Computed values

HSE03 run on Hg4STe3 (C2/m) finished: electronic DOS in a window of about ±0.2 eV centered on the Fermi energy = 0.425 states/eV per atom
MS-PBEl run on AlNi3Ti2 (P4/mmm, #123) finished: electronic DOS in a window of about ±0.2 eV centered on the Fermi energy = 0.938 states/eV per atom
vdW-DF-cx run on silver selenide (Ag2Se) (P-3m1, #164) (remark: doubtful: it relaxed to a cell whose proportions differ from the given one's by over 8%) finished: electronic DOS in a window of about ±0.2 eV centered on the Fermi energy = 0.307 states/eV per atom, Fermi-surface average of vF = 3.272 10⁵ m/s
r²SCAN+SOC run on SnGe (P-3m1) finished: electronic DOS in a window of about ±0.2 eV centered on the Fermi energy = 0.185 states/eV per atom, Fermi-surface average of vF = 4.302 10⁵ m/s
r2SCAN run on B2 YZn finished: electronic DOS in a window of about ±0.2 eV centered on the Fermi energy = 0.900 states/eV per atom, Fermi-surface average of vF = 3.871 10⁵ m/s
r2SCAN run on NiAs-type niobium monosulfide, +2% uniaxial strain along [1-100] finished: electronic DOS in a window of about ±0.2 eV centered on the Fermi energy = 0.642 states/eV per atom, Fermi-surface average of vF = 5.398 10⁵ m/s, energy relative to the unstrained structure = 2.944 meV per atom, uniaxial stress σ (positive in tension) = 3.452 GPa
rVV10 run on gallium telluride (GaTe) (R-3m, #166), +1.5% uniaxial strain along [11-20] finished: electronic DOS in a window of about ±0.2 eV centered on the Fermi energy = 0.041 states/eV per atom, energy relative to the unstrained structure = 1.147 meV per atom, uniaxial stress σ (positive in tension) = 0.765 GPa
r²SCAN+rVV10 run on HfNb2Se5Te (Cm, #8) finished: electronic DOS in a window of about ±0.2 eV centered on the Fermi energy = 0.534 states/eV per atom
r2SCAN run on CN2NbW2 (Cm, #8) finished: electronic DOS in a window of about ±0.2 eV centered on the Fermi energy = 0.303 states/eV per atom, free-carrier plasma energy averaged over all directions = 4.595 eV, direction-averaged ρλ = 12.55 10⁻¹⁶ Ω m²
HSE06 run on InN2Ti4Zn (P-6m2, #187), -2% uniaxial strain along [1-100] finished: electronic DOS in a window of about ±0.2 eV centered on the Fermi energy = 0.358 states/eV per atom, energy relative to the unstrained structure = 4.721 meV per atom, uniaxial stress σ (positive in tension) = -5.133 GPa
optB86b-vdW run on fcc copper, -1% uniaxial strain along [110] finished: electronic DOS in a window of about ±0.2 eV centered on the Fermi energy = 0.296 states/eV per atom, Fermi-surface average of vF = 11.06 10⁵ m/s, free-carrier plasma energy averaged over all directions = 9.085 eV, direction-averaged ρλ = 6.646 10⁻¹⁶ Ω m², energy relative to the unstrained structure = 0.575 meV per atom, uniaxial stress σ (positive in tension) = -1.487 GPa; vs experiment: unstrained Cu (Fm-3m): plasma energy 8.88 eV (Drude fit to measured dielectric function)
r2SCAN run on D022 vanadium trialuminide (I4/mmm, #139), +6.75% shear strain between [100] and [001] finished: electronic DOS in a window of about ±0.2 eV centered on the Fermi energy = 0.216 states/eV per atom, Fermi-surface average of vF = 2.045 10⁵ m/s, energy relative to the unstrained structure = 23.89 meV per atom, σ_shear = 7.872 GPa
PBEsol+SOC run on O3Ti5Zr (P31m, #157) finished: electronic DOS in a window of about ±0.2 eV centered on the Fermi energy = 0.364 states/eV per atom
HSE06 run on Fe5Ga2Ni (I4/mmm, #139), -3% biaxial strain in the (100) plane finished: electronic DOS in a window of about ±0.2 eV centered on the Fermi energy = 0.333 states/eV per atom, spin polarisation near the Fermi level = -28.77 %, largest on-site spin moment = 3.036 Bohr magnetons, energy relative to the unstrained structure = 38.67 meV per atom, mean in-plane stress σ∥ (positive = tensile) = -8.529 GPa
HSE06 run on C2PbSi5 (Cm, #8) finished: electronic DOS in a window of about ±0.2 eV centered on the Fermi energy = 0.224 states/eV per atom
AM05 run on AuMg2Zn3 (R-3m, #166) finished: electronic DOS in a window of about ±0.2 eV centered on the Fermi energy = 0.260 states/eV per atom
MS-B86bl run on θ-tantalum nitride (P-6m2, #187), +0.75% biaxial strain in the (10-10) plane finished: electronic DOS in a window of about ±0.2 eV centered on the Fermi energy = 0.031 states/eV per atom, energy relative to the unstrained structure = 3.139 meV per atom, mean in-plane stress σ∥ (positive = tensile) = 5.768 GPa
HSE06 run on C2N2NbTi3 (P4mm, #99) finished: electronic DOS in a window of about ±0.2 eV centered on the Fermi energy = 0.290 states/eV per atom
LDA run on Ba2Ge6PdPt (Amm2, #38) finished: electronic DOS in a window of about ±0.2 eV centered on the Fermi energy = 0.335 states/eV per atom
LDA run on GeTa2 (I4/mcm, #140) finished: electronic DOS in a window of about ±0.2 eV centered on the Fermi energy = 0.584 states/eV per atom
optB88-vdW run on BaCu2 (P6/mmm, #191) finished: electronic DOS in a window of about ±0.2 eV centered on the Fermi energy = 0.421 states/eV per atom, Fermi-surface average of vF = 5.301 10⁵ m/s
LDA run on CaCuO2 (P4/mmm, #123), -0.75% uniaxial strain along [110] finished: electronic DOS in a window of about ±0.2 eV centered on the Fermi energy = 0.171 states/eV per atom, Fermi-surface average of vF = 6.794 10⁵ m/s, energy relative to the unstrained structure = 0.716 meV per atom, uniaxial stress σ (positive in tension) = -2.573 GPa
optB88-vdW run on MoW2 (Cmcm, #63) finished: electronic DOS in a window of about ±0.2 eV centered on the Fermi energy = 0.522 states/eV per atom
r²SCAN+D3(BJ) run on BaMnSi (P4/nmm, #129) finished: electronic DOS in a window of about ±0.2 eV centered on the Fermi energy = 0.708 states/eV per atom, spin polarisation near the Fermi level = -19.17 %, largest on-site spin moment = 3.776 Bohr magnetons